Calculated properties

## amorphous Ga-Zn mixed oxide with a molar Ga-to-Zn ratio of 1:2, O atom (of a hydroxyl; neighbours Zn at 1.92 Å (which has 4 O), Zn at 2.01 Å (4 O), Zn at 2.09 Å (5 O); H at 1.038 Å; 1.04 Å from the defect) at interstitial H (charge -1; as a hydroxyl; nearest metals Zn at 2.2 Å, Zn at 2.4 Å, Zn at 2.4 Å, Zn at 2.5 Å and Zn at 2.6 Å)
LAK ΔSCF on r2SCAN geometries results
remark: a learned potential made the glass; metals trap two of the electrons, and in HSE06 such forms are almost never as stable as charge +1; includes a lasting rearrangement of the glass; without the cell's charged background, about 0.2 eV higher per unit of positive charge
core-level O 1s binding-energy shift (relative to its element's mean in the defect-free film): 0.81 eV

## amorphous In-Ga-Zn-O (In:Ga:Zn = 1:2:1), O atom (neighbours Ga at 1.81 Å (which has 4 O), Ga at 1.86 Å (4 O), In at 2.25 Å (4 O); 2.67 Å from the defect) at an O vacancy holding one H (charge -1; as H on metal; the missing O was bonded to 1 In, 1 Ga and 1 Zn; nearest metals Zn at 1.7 Å, Ga at 1.9 Å, In at 2.6 Å, Ga at 3.0 Å and Ga at 3.4 Å)
LAK ΔSCF on r2SCAN geometries results
remark: not checked against measurements; a learned potential made the glass; it may ionize in a larger cell; metals trap two of the electrons, and in HSE06 such forms are almost never as stable as charge +1; without the cell's charged background, about 0.2 eV higher per unit of positive charge
core-level O 1s binding-energy shift (relative to its element's mean in the defect-free film): -0.14 eV

## amorphous In-Ga mixed oxide with a molar In-to-Ga ratio of 1:2, O atom (of a hydroxyl; neighbours Ga at 1.85 Å (which has 4 O), In at 2.20 Å (6 O); H at 1.003 Å; 1.0 Å from the defect) at interstitial H (charge +1; as a hydroxyl; nearest metals Ga at 2.4 Å, Ga at 2.5 Å, In at 2.6 Å, Ga at 2.9 Å and In at 3.3 Å)
r2SCAN ΔSCF results
remark: a learned potential made the glass; includes a lasting rearrangement of the glass; without the cell's charged background, about 0.2 eV higher per unit of positive charge
core-level O 1s binding-energy shift (relative to its element's mean in the defect-free film): 0.66 eV

## hydroxylated anatase TiO2(001) at a terminal OH coverage of 4.7 nm⁻², O atom (in C2H3O2; bonded to C; accepting 2 H bonds from O) of the adsorbed product of the step OH* + AcOH → OAc* + H2O, coverage 0.78 per nm²
HSE06 ΔSCF on r2SCAN+rVV10 geometries results
remark: not checked against measurements; the real surface's full reconstruction is left out; the product may have lower forms
core-level O 1s binding-energy shift (relative to O bonded to C in gaseous AcOH): -0.87 eV

## amorphous In-Ga-Zn-O (In:Ga:Zn = 10:1:1), O atom (neighbours In at 2.06 Å (which has 5 O), In at 2.10 Å (5 O), In at 2.17 Å (5 O); 2.54 Å from the defect) at an O vacancy (charge 0; the missing O was bonded to 3 In and 1 Ga; nearest metals Ga at 1.5 Å, In at 2.2 Å, In at 2.2 Å, In at 2.8 Å and In at 3.6 Å)
HSE06 ΔSCF on r2SCAN geometries results
remark: not checked against measurements; a learned potential made the glass; the structure isn't a minimum in HSE06; includes a lasting rearrangement of the glass
core-level O 1s binding-energy shift (relative to its element's mean in the defect-free film): -0.07 eV

## (0001)-oriented hexagonal La2O3 with a hydroxylated surface carrying 10.0 OH sites per nm², surface O atom (bonded to 5 La; 3.2 Å below the adsorbate-free surface's top heavy atom) beside the adsorbed product of the step O-H* + O-Hf(C5H5)(NMe2)2* → (O)2Hf(C5H5)(NMe2)* + HNMe2 (earlier: HfCp(NMe2)3 binds at O-H and loses NMe2 as HNMe2), coverage 0.83 per nm²
HSE06 ΔSCF on r2SCAN+rVV10 geometries results
remark: its lab check passed, but had no case like this; one of several forms of this termination; the surface is metastable, as it has a lower form; the substrate's O line converged slowly; the product may have lower forms; a little less sure, as it converged slowly
core-level O 1s binding-energy shift (relative to the substrate's own line): -0.38 eV

## amorphous In-Ga-Zn-O (In:Ga:Zn = 1:3:6), O atom (of a hydroxyl; neighbours Ga at 1.87 Å (which has 4 O), Zn at 2.00 Å (4 O); H at 1.001 Å; 1.0 Å from the defect) at interstitial H (charge -1; as a hydroxyl; nearest metals Ga at 2.5 Å, Zn at 2.5 Å, In at 3.0 Å, In at 3.0 Å and Ga at 3.0 Å)
HSE06 ΔSCF on r2SCAN geometries results
remark: a learned potential made the glass; it may ionize in a larger cell; metals trap two of the electrons, and in HSE06 such forms are almost never as stable as charge +1; without the cell's charged background, about 0.2 eV higher per unit of positive charge
core-level O 1s binding-energy shift (relative to its element's mean in the defect-free film): 0.74 eV

## amorphous Al2O3 on amorphous In3GaZn2O8, O atom (bonded to 2 Ga at 1.81 to 1.91 Å and 1 Zn at 1.94 Å; 2.7 Å from the defect's centre; 2.3 Å into the amorphous In3GaZn2O8 from the interface) at an O vacancy with added NH (charge +3; spin moment 1 μB; 1.0 Å into the amorphous In3GaZn2O8 from the interface) in a stack
r2SCAN ΔSCF on HSE06 geometries results
remark: atoms' shifts narrowly missed their lab check; one small model of the interface; the mean of any spin-split line; includes a wider rearrangement of the stack; atoms move off their sites
core-level O 1s binding-energy shift (relative to the same atom without the defect): 0.47 eV

## bare TiN(100), O atom (bonded to C and Si) of intact adsorbed Si(OEt)4, coverage 0.86 per nm²
RPBE ΔSCF on r2SCAN+rVV10 geometries results
remark: not checked against measurements; the hole is probably overscreened in this small cell
core-level O 1s binding-energy shift (relative to O bonded to C and Si in gaseous Si(OEt)4, after adding the adsorbate-free surface's work function): -1.82 eV

## Ru(0001)/amorphous SiO2/Ru(0001) with an excess of 1.1 O atoms nm⁻², O atom (bonded to 1 Si at 1.61 Å and 1 Ru at 2.04 Å with an angle of 146°; 2.1 Å from the defect's centre; 2.0 Å into the amorphous SiO2 from the electrode's outer plane) at an O vacancy (3.8 Å into the amorphous SiO2 from the electrode's outer plane) in a stack
r2SCAN ΔSCF results
remark: atoms' shifts narrowly missed their lab check; one small model of the interface; the shift's zero is unsure by a few tenths of an eV
core-level O 1s binding-energy shift (relative to the mean line 3 to 5.5 Å from the metal in the amorphous SiO2 without the defect): -2.47 eV

## fluorinated ZnO(10-10) surface of wurtzite, 11.9 F per nm², O atom (in C5HF6O2; bonded to C, and to 2 Zn of the surface) of reacted hexafluoroacetylacetone (enol) (split into C5HF6O2 (on Zn) and H (on O)), coverage 0.75 per nm²
HSE06 ΔSCF on r2SCAN+rVV10 geometries results
remark: not checked against measurements; the surface is metastable, as it has a lower form; other products may be lower
core-level O 1s binding-energy shift (relative to O bonded to C in gaseous Hhfac): -0.23 eV

## amorphous In-Ga mixed oxide with a molar In-to-Ga ratio of 1:5, O atom (neighbours Ga at 1.82 Å (which has 4 O), Ga at 1.86 Å (5 O), Ga at 2.10 Å (5 O); 2.21 Å from the defect) at an O vacancy (charge +2; the missing O was bonded to 3 Ga; nearest metals Ga at 2.0 Å, Ga at 2.0 Å, Ga at 2.3 Å, Ga at 2.8 Å and Ga at 3.0 Å)
HSE06 ΔSCF on r2SCAN geometries results
remark: not checked against measurements; a learned potential made the glass; without the cell's charged background, about 0.2 eV higher per unit of positive charge
core-level O 1s binding-energy shift (relative to its element's mean in the defect-free film): 0.49 eV

## clean (110) surface of tantalum, O atom (in CO; bonded to C, and to 3 Ta of the surface) of reacted CO2 (split into CO (on Ta) and O (on Ta)), coverage 0.81 per nm²
r2SCAN ΔSCF on r2SCAN+rVV10 geometries results
remark: not checked against measurements; other products may be lower
core-level O 1s binding-energy shift (relative to O bonded to C in gaseous CO2, after adding the adsorbate-free surface's work function): -4.22 eV
initial-state part of the O 1s shift (relative to O bonded to C in gaseous CO2, after adding the adsorbate-free surface's work function): 0.76 eV
final-state (screening) part of the O 1s shift (relative to O bonded to C in gaseous CO2, after adding the adsorbate-free surface's work function): -4.98 eV

## amorphous In2O3, O atom (neighbours In at 2.12 Å (which has 6 O), In at 2.13 Å (5 O), In at 2.17 Å (6 O), In at 2.17 Å (6 O)), defect-free, quenched sample 6
HSE06 ΔSCF on r2SCAN geometries results
remark: not checked against measurements; a learned potential made the glass
core-level O 1s binding-energy shift (relative to its element's mean in the defect-free film): 0.02 eV

## monoclinic ZrO2 (P21/c), Ge on Zr's site next to Hf on Zr's site, charge -2, atom: O with 1 Ge at 2.03 Å, 1 Zr at 2.05 Å and 1 Hf at 2.07 Å, 2.0 Å from the defect
HSE06 ΔSCF on r2SCAN geometries results
remark: such values missed their lab check
core-level O 1s binding-energy shift (relative to the same site in the perfect crystal): -0.42 eV
core-level O 1s binding-energy shift (relative to the mean over O's sites in the perfect crystal): -0.67 eV

## a-SiO2 on (001)-oriented β-Ga2O3, mean line of the regular O atoms inside the amorphous SiO2 in a stack
r2SCAN ΔSCF on HSE06 geometries results
remark: one small model of the interface; includes this model's interface dipole
core-level O 1s binding-energy shift (relative to the mean line inside the β-Ga2O3): 0.89 eV